Simulation summary

A substitutional silicon impurity at the antimony site in Al₂SbAs (P-4m2) (atomically ordered alloy, each species in equilibrium with its pure elemental phase) was studied in r²SCAN+rVV10 with HSE06 band edges (remark: not checked against measurements), where its ΔH_f (E_F = E_VBM + E_g/2) equals 1.08 eV and its equilibrium charge state for a mid-gap Fermi level equals -1 e.

Within rev-vdW-DF2, the band of the rock of CH3 bonded to Si (mixed with the antisymmetric Si-C stretch of CH3 bonded to Si; the 2nd highest in wavenumber of 3 such; 2 modes per cell) at the reacting site before the step SiMe3* → SiMe2* + Me* (earlier: SiMe3(NMe2) dissociates at its bond to NMe2) on Ir(111) (clean) (computational cell 1.0 nm² in area) (remark: such values missed their lab check in r2SCAN+rVV10) is found to have an ω_harm (intensity-weighted mean) of 709 cm⁻¹.

the reaction of BCl(OCH₃)₂ with CH₃OH to form B(OCH₃)₃ and HCl in the gas phase was studied in transition-state theory with Eckart tunneling on ωB97M-V//ωB97X-D3(BJ) (remark: this method missed its lab check on rates), where its common logarithm of the high-pressure limiting rate coefficient in cm³ molecule⁻¹ s⁻¹ at 100 °C equals -18.4, its common logarithm of the high-pressure limiting rate coefficient in cm³ molecule⁻¹ s⁻¹ at 200 °C equals -17.7, its common logarithm of the high-pressure limiting rate coefficient in cm³ molecule⁻¹ s⁻¹ at 300 °C equals -17.1 and its common logarithm of the high-pressure limiting rate coefficient in cm³ molecule⁻¹ s⁻¹ at 400 °C equals -16.8.

the aqueous cleavage of the Al-O bond of Al(OH)2(H2O)-OSi(OH)3 (a cluster model of a silicate of Al) by water (helped by NH3) (explicit solvation by 3 extra waters, 1 molar etchant, hydrolytic mechanism) was studied in ωB97M-V/SMD//B3LYP-D4 (remark: this method missed its lab check; includes the metal's uptake of water; the metal may hold too few waters; forms with a further bridge, which can be much lower, were left out), where its Gibbs energy of the transition state relative to the separated reactants (Al-O breaking and H transfer, 25 °C) equals 29.6 kJ mol⁻¹.

Within DFT-r2SCAN, Ag migration by the interstitial mechanism in Mo2C (Pbcn) (axes a < c < b) is found to have a Q_Bader(Ag), lowest-energy state of -0.33 e, a local magnetic moment on Ag in the most stable configuration of 0 μB, a relaxation volume in the lowest-energy state of 18.8 Å3, a shortest Ag-C distance in the lowest-energy state of 2.37 Å and a shortest Ag-Mo distance in the lowest-energy state of 2.45 Å.

The complex formed by the hydrogen interstitial and a substitutional tin impurity at the hafnium site in monoclinic HfO₂ (total magnetization (μB): 1 for q = 0, 0 for q = -1, metastable minimum for q = 0) was studied in HISS (remark: one charge is never the lowest (negative U); it has rearranged away from the named sites; the host also self-traps holes; such values missed their lab check), where its vertical emission energy for recombination of a valence band hole with the defect in charge state -1 equals 1.42 eV and its vertical absorption energy for exciting a valence band electron to the defect at charge 0 equals 5.28 eV.

an antiparallel bilayer of boron phosphide in Ab Ac stacking (stacking sequence read from the bottom up, capital letters denote anions) was studied in rev-vdW-DF2 (remark: not checked against measurements), where its energy relative to Ab Ba stacking equals -11.72 meV per unit cell and its vertical distance between the nearest atomic planes of adjacent layers equals 3.847 Å.

Within LAK on r²SCAN geometries, a Ga atom (bonded to 5 O; 3.97 Å from the defect) at an O vacancy holding two H (charge 0; as two H on metals; the missing O was bonded to 2 Ga and 1 Zn; nearest metals Zn at 1.7 Å, Ga at 1.9 Å, Ga at 2.1 Å, Ga at 3.1 Å and Zn at 3.3 Å) in amorphous In-Ga-Zn oxide (In:Ga:Zn = 1:2:1) (remark: such values missed their lab check; a learned potential made the glass; the sign means little, as η is near 1) is found to have a ⁷¹Ga quadrupole coupling constant (C_Q) of -15.7 MHz.

Within r²SCAN+rVV10, a single Fe adatom at a close-packed step of Nb(110) (remark: this method missed its lab check on barriers; the adatom is metastable, as it's lower once it enters or rearranges the surface; the slab's magnetism may be an artefact) is found to have an upper-terrace surface diffusion activation energy, hop mechanism of 0.274 eV, an edge-diffusion activation barrier at the lower step edge (hop mechanism) of 0.368 eV, a downhill exchange barrier at the step, from the upper edge of 0.361 eV and an Ehrlich–Schwöbel barrier via atomic exchange (saddle-point energy at the step minus that on the terrace) of 0.103 eV.

Within HSE06 ΔSCF on r²SCAN+rVV10 geometries, an N atom (bonded to 2 C and Hf, and to Al of the surface) of intact adsorbed Hf(NMe2)4 on AlN(10-10), with one F on each top Al and one H on each top N (coverage 1.08 × 10¹⁴ cm⁻²) (remark: not checked against measurements) is found to have a N 1s binding energy minus that of N bonded to 2 C and one Hf in Hf(NMe2)4 gas of 1.16 eV.

Within LAK on r²SCAN geometries, a Zn atom (bonded to 4 O at 1.89 to 2.03 Å) in amorphous In-Ga-Zn oxide (In:Ga:Zn = 1:3:6) (defect-free, quenched sample 6) (remark: such values missed their lab check; a learned potential made the glass) is found to have a C_Q(⁶⁷Zn) of 20.5 MHz.

Within DFT-r2SCAN, ZnTe (F-43m) ((111)[11-2] shear loading, all other σ_ij = 0) (remark: on a k-mesh that may miss the band edges) is found to have a calculated energy gap E_g at a shearing strain of 17.5% of 1.35 eV, a calculated energy gap E_g at a shearing strain of 21% of 1.14 eV, a calculated energy gap E_g at a shearing strain of 24.5% of 0.95 eV, a calculated energy gap E_g at a shearing strain of 28% of 0.77 eV, a calculated energy gap E_g at a shearing strain of 31.5% of 0.59 eV and a calculated energy gap E_g at a shearing strain of 35% of 0.42 eV.